At the hybrid DFT (HSE06) level, an extra oxygen atom in an interstitial position near the (001) Si/SiO2 boundary (atomistic model 2) (2.4 Å into the Si from interface 1, bonded to 2 Si at charge 0) (remark: one site in one model; shallow levels aren't counted) shows a charge state of lowest formation energy over the whole Si band gap of 0.00 e. According to DFT (r2SCAN), B-for-Si substitution near the Si4O5N2/Si(001) interface (distance from interface 1 into the Si: 7.7 Å) (remark: one site in one model; shallow levels aren't counted) has a charge state of lowest formation energy over the whole Si band gap of -1 e.